Simulation summary

1. (0001) trigonal ordered Ba<sub>0.5</sub>Ca<sub>0.5</sub>Fe<sub>2</sub>O<sub>4</sub> surface (No. 162), outermost layer a half-occupied layer of BaO<sub>2</sub>, subsurface 2 Fe: r2SCAN+U height of occupied surface states above the valence-band maximum (VBM) 1.02 eV, surface LUMO depth below the bulk conduction band minimum 1.28 eV, directionally averaged tensile surface stress 1.0 N/m
2. 1T-LiTiS2 (P-3m1), (10-12) surface, ending in S over LiTi: DFT-r2SCAN sphere-integrated magnetic moment of the topmost titanium atoms 0.56 μ_B
3. johachidolite (CaAlB<sub>3</sub>O<sub>7</sub>), (201) slab, outermost layer O, subsurface 2 B, a half-occupied layer of Ca, 2 O and 2 O: DFT-r2SCAN average surface energy 1.04 J/m2, height of occupied surface states above the valence-band maximum (VBM) 0.29 eV, surface LUMO depth below the bulk conduction band minimum 0.80 eV, directionally averaged mean tensile surface stress f 1.3 N/m
4. zinc-blende ZnSe (No. 216), substitutional W on the Zn site: DFT-HSE06 zero-phonon line energy E<sub>ZPL</sub> for capture of an electron by the defect with charge +2 1.23 eV, relaxation energy E<sub>rel</sub> (electron capture, initial charge +2) 0.36 eV, average phonon energy for electron capture in charge state +2 22 meV, lower-bound Huang-Rhys factor for capture of an electron by the defect with charge +2 16.8, classical activation energy for non-radiative electron capture by a centre of charge +2 0.52 eV, emission maximum assuming radiative electron capture by a center of charge +2 0.87 eV